Computed values

Calculations on rhombohedral LaCuO₃(01-12) on tetragonal SrWO₄(001) with r2SCAN+rVV10 (remark: this method failed a lab check: work of separation) yield a work per unit area to separate the interface into two free surfaces of 1.16 J/m^2.